Calculated properties

Within r²SCAN, Fe2Rh5Ge in Pbam is found to have a shear modulus of 96 GPa and a Young's modulus E of 252 GPa.

Ti2MoPb intermetallic in P4/mmm, #123 was studied in r²SCAN, where its shear modulus equals 57 GPa and its Young's modulus E equals 149 GPa.

Within r²SCAN, Th3Pt4 intermetallic in R-3, #148 is found to have a shear modulus of 28 GPa and a Young's modulus E of 79 GPa.

Within r²SCAN, Cu6CdO8 (copper cadmium oxide) in Fm-3m, #225 is found to have a shear modulus of 44 GPa and a Young's modulus E of 119 GPa.

Within r²SCAN, Co2Ni5 intermetallic in C2/c, #15 is found to have a shear modulus of 90 GPa and a Young's modulus E of 238 GPa.

sulfur(IV) oxide in Aea2, #41 was studied in r²SCAN+D4, where its shear modulus equals 6 GPa and its Young's modulus E equals 15 GPa.

α-AgGaO2 in R-3m was studied in r²SCAN+rVV10, where its shear modulus equals 48 GPa and its Young's modulus E equals 132 GPa.

Y2NICl2 in C2/m, #12 was studied in r²SCAN+rVV10, where its shear modulus equals 15 GPa and its Young's modulus E equals 37 GPa.